Calculated properties

We ran r2SCAN on tetragonal Ba2CuGa7 (P4mm) and found that its volume-normalised absorption cross-section of a small spherical particle in water over 400–700 nm is 14 μm²/μm³ and its volume-normalised absorption cross-section of a small spherical particle in water over 700–1350 nm is 5.9 μm²/μm³.